| formula | functional | remark | log10 of the desorption rate constant in s⁻¹ at 200 °C | log10 of the desorption rate constant in s⁻¹ at 300 °C | log10 of the desorption rate constant in s⁻¹ at 400 °C |
|---|---|---|---|---|---|
| Al(CH$_{3}$CH(CH$_{2}$)CH$_{3}$)2F/NiAl(100) (Al-terminated) | detailed balance with unit sticking on r2SCAN+rVV10//rev-vdW-DF2 | the same calculation in rev-vdW-DF2 missed its lab check on binding energies; some starts fell apart, so it may be short-lived | -9.6 | -4.7 | -1.2 |